First-principles data

Q: What does r2SCAN give for PrOs₂B₂ (space group Fddd, no. 70)?
A: The rms displacement along one axis at 0 K (Pr) is 0.035 Å, the rms displacement along one axis at 0 K (Os) is 0.028 Å and the rms displacement along one axis at 0 K (B) is 0.058 Å.

Q: What does r2SCAN give for Pd₃In (space group Pm3̄m, no. 221)?
A: The rms displacement along one axis at 0 K (Pd) is 0.038 Å and the rms displacement along one axis at 0 K (In) is 0.037 Å.

Task: estimate the r²SCAN+rVV10 result for CsEuAsS₃ (space group P2₁/c, no. 14).
Answer: rms displacement along one axis at 0 K (Cs) 0.049 Å, rms displacement along one axis at 0 K (Eu) 0.044 Å, rms displacement along one axis at 0 K (As) 0.047 Å and rms displacement along one axis at 0 K (S) 0.061 Å

Task: estimate the r2SCAN result for laurionite-type barium chloride hydroxide.
Answer: rms displacement along one axis at 0 K (Ba) 0.041 Å, rms displacement along one axis at 0 K (O) 0.070 Å, rms displacement along one axis at 0 K (H) 0.142 Å and rms displacement along one axis at 0 K (Cl) 0.062 Å

Q: What does r2SCAN give for LiYS2 (space group R-3m)?
A: The rms displacement along one axis at 0 K (Li) is 0.118 Å, the rms displacement along one axis at 0 K (Y) is 0.040 Å and the rms displacement along one axis at 0 K (S) is 0.052 Å.

Task: estimate the r²SCAN+rVV10 result for ordered Sr₃SbAs₀.₅P₀.₅ (space group P2₁/c, no. 14).
Answer: rms displacement along one axis at 0 K (Sr) 0.050 Å, rms displacement along one axis at 0 K (Sb) 0.046 Å, rms displacement along one axis at 0 K (As) 0.045 Å and rms displacement along one axis at 0 K (P) 0.054 Å

Task: estimate the r²SCAN+U result for BaNi(SeO₄)₂ (space group R3̄, no. 148).
Answer: rms displacement along one axis at 0 K (Ba) 0.041 Å, rms displacement along one axis at 0 K (Ni) 0.041 Å, rms displacement along one axis at 0 K (Se) 0.036 Å and rms displacement along one axis at 0 K (O) 0.062 Å

Task: estimate the r²SCAN+rVV10 result for ordered W₀.₅Mo₀.₅TeS (space group P6̄m2, no. 187).
Answer: rms displacement along one axis at 0 K (W) 0.028 Å, rms displacement along one axis at 0 K (Mo) 0.033 Å, rms displacement along one axis at 0 K (Te) 0.033 Å and rms displacement along one axis at 0 K (S) 0.045 Å

Task: estimate the r2SCAN result for La3BeAlS7 (space group P63).
Answer: rms displacement along one axis at 0 K (La) 0.038 Å, rms displacement along one axis at 0 K (Be) 0.070 Å, rms displacement along one axis at 0 K (Al) 0.053 Å and rms displacement along one axis at 0 K (S) 0.052 Å

Q: What does r2SCAN give for BaSrSi (space group Pnma, no. 62)?
A: The rms displacement along one axis at 0 K (Ba) is 0.047 Å, the rms displacement along one axis at 0 K (Sr) is 0.048 Å and the rms displacement along one axis at 0 K (Si) is 0.062 Å.

Task: estimate the r2SCAN result for InTaO4 (space group Pnc2).
Answer: rms displacement along one axis at 0 K (In) 0.032 Å, rms displacement along one axis at 0 K (Ta) 0.027 Å and rms displacement along one axis at 0 K (O) 0.054 Å

Q: What does r2SCAN give for ordered Ba₁.₅Ca₀.₅Si (space group Ibam, no. 72)?
A: The rms displacement along one axis at 0 K (Ba) is 0.047 Å, the rms displacement along one axis at 0 K (Ca) is 0.056 Å and the rms displacement along one axis at 0 K (Si) is 0.062 Å.

Q: What does r²SCAN+U give for ZnMnF6 (space group R-3)?
A: The rms displacement along one axis at 0 K (Zn) is 0.043 Å, the rms displacement along one axis at 0 K (Mn) is 0.037 Å and the rms displacement along one axis at 0 K (F) is 0.062 Å.

Q: What does r2SCAN give for sodium acid fluoride (NaHF₂) (space group R3̄m, no. 166)?
A: The rms displacement along one axis at 0 K (Na) is 0.069 Å, the rms displacement along one axis at 0 K (H) is 0.126 Å and the rms displacement along one axis at 0 K (F) is 0.074 Å.

Q: What does r²SCAN+U give for La₄FeGa₃O₁₂ (space group P1̄, no. 2)?
A: The rms displacement along one axis at 0 K (La) is 0.033 Å, the rms displacement along one axis at 0 K (Fe) is 0.037 Å, the rms displacement along one axis at 0 K (Ga) is 0.035 Å and the rms displacement along one axis at 0 K (O) is 0.057 Å.

Task: estimate the r²SCAN+rVV10 result for La₃MnS₆ (space group Cmc2₁, no. 36).
Answer: rms displacement along one axis at 0 K (La) 0.039 Å, rms displacement along one axis at 0 K (Mn) 0.049 Å and rms displacement along one axis at 0 K (S) 0.056 Å

Task: estimate the r2SCAN result for BiZnInS₄ (space group Imma, no. 74).
Answer: rms displacement along one axis at 0 K (Bi) 0.037 Å, rms displacement along one axis at 0 K (Zn) 0.050 Å, rms displacement along one axis at 0 K (In) 0.043 Å and rms displacement along one axis at 0 K (S) 0.053 Å

Q: What does r2SCAN give for Ca₂MgS₃ (space group P3̄m1, no. 164)?
A: The rms displacement along one axis at 0 K (Ca) is 0.050 Å, the rms displacement along one axis at 0 K (Mg) is 0.062 Å and the rms displacement along one axis at 0 K (S) is 0.051 Å.

Task: estimate the r²SCAN+rVV10 result for bis(guanidinium) hexafluorosilicate (SiC₂N₆H₁₂F₆) (space group C2/m, no. 12).
Answer: rms displacement along one axis at 0 K (Si) 0.052 Å, rms displacement along one axis at 0 K (C) 0.065 Å, rms displacement along one axis at 0 K (N) 0.079 Å, rms displacement along one axis at 0 K (H) 0.143 Å and rms displacement along one axis at 0 K (F) 0.072 Å

Task: estimate the r2SCAN result for Y(ClO₄)₃ (space group P6₃/m, no. 176).
Answer: rms displacement along one axis at 0 K (Y) 0.041 Å, rms displacement along one axis at 0 K (Cl) 0.046 Å and rms displacement along one axis at 0 K (O) 0.071 Å

Task: estimate the r2SCAN result for LiSr₃TaO₆ (space group R3̄c, no. 167).
Answer: rms displacement along one axis at 0 K (Li) 0.121 Å, rms displacement along one axis at 0 K (Sr) 0.039 Å, rms displacement along one axis at 0 K (Ta) 0.029 Å and rms displacement along one axis at 0 K (O) 0.063 Å

Q: What does r2SCAN give for Ba₂LaCu₅S₆ (space group C2/m, no. 12)?
A: The rms displacement along one axis at 0 K (Ba) is 0.040 Å, the rms displacement along one axis at 0 K (La) is 0.035 Å, the rms displacement along one axis at 0 K (Cu) is 0.053 Å and the rms displacement along one axis at 0 K (S) is 0.052 Å.

Task: estimate the r2SCAN result for BaZnSn (space group P6₃/mmc, no. 194).
Answer: rms displacement along one axis at 0 K (Ba) 0.042 Å, rms displacement along one axis at 0 K (Zn) 0.050 Å and rms displacement along one axis at 0 K (Sn) 0.041 Å

Task: estimate the r²SCAN+rVV10 result for FrK₂Au₃Bi₂ (space group R3̄m, no. 166).
Answer: rms displacement along one axis at 0 K (Fr) 0.045 Å, rms displacement along one axis at 0 K (K) 0.068 Å, rms displacement along one axis at 0 K (Au) 0.049 Å and rms displacement along one axis at 0 K (Bi) 0.039 Å

Task: estimate the r²SCAN+U result for CrSnO(BO3) (space group Pnma).
Answer: rms displacement along one axis at 0 K (Cr) 0.036 Å, rms displacement along one axis at 0 K (Sn) 0.036 Å, rms displacement along one axis at 0 K (B) 0.051 Å and rms displacement along one axis at 0 K (O) 0.054 Å

Q: What does r²SCAN+U give for Sc₂VO₅ (space group P1, no. 1)?
A: The rms displacement along one axis at 0 K (Sc) is 0.042 Å, the rms displacement along one axis at 0 K (V) is 0.037 Å and the rms displacement along one axis at 0 K (O) is 0.055 Å.

Q: What does r2SCAN give for CuZrNS (space group R3̄m, no. 166)?
A: The rms displacement along one axis at 0 K (Cu) is 0.052 Å, the rms displacement along one axis at 0 K (Zr) is 0.033 Å, the rms displacement along one axis at 0 K (N) is 0.051 Å and the rms displacement along one axis at 0 K (S) is 0.049 Å.

Task: estimate the r2SCAN result for Bi₂O₂(SO₄) (space group C2/c, no. 15).
Answer: rms displacement along one axis at 0 K (Bi) 0.033 Å, rms displacement along one axis at 0 K (S) 0.042 Å and rms displacement along one axis at 0 K (O) 0.063 Å

Q: What does r²SCAN+rVV10 give for FeTaTe₃ (space group P2₁/m, no. 11)?
A: The rms displacement along one axis at 0 K (Fe) is 0.045 Å, the rms displacement along one axis at 0 K (Ta) is 0.033 Å and the rms displacement along one axis at 0 K (Te) is 0.038 Å.

Task: estimate the r2SCAN result for Na₂CeCdO₄ (space group P2/m, no. 10).
Answer: rms displacement along one axis at 0 K (Na) 0.067 Å, rms displacement along one axis at 0 K (Ce) 0.032 Å, rms displacement along one axis at 0 K (Cd) 0.039 Å and rms displacement along one axis at 0 K (O) 0.060 Å

Task: estimate the r2SCAN result for trechmannite (AgAsS₂).
Answer: rms displacement along one axis at 0 K (Ag) 0.055 Å, rms displacement along one axis at 0 K (As) 0.047 Å and rms displacement along one axis at 0 K (S) 0.057 Å

Q: What does r2SCAN give for Cr₂NiB₂ (space group Immm, no. 71)?
A: The rms displacement along one axis at 0 K (Cr) is 0.037 Å, the rms displacement along one axis at 0 K (Ni) is 0.037 Å and the rms displacement along one axis at 0 K (B) is 0.055 Å.